Formula & Symmetry & Functional & Shortest Mn–X distance (X in the first shell) [Å] & Longest center-to-vertex distance in the Mn coordination polyhedron [Å] \\
\hline
MnPdNi & C2/m & DFT-r2SCAN & 2.492 & 2.824 \\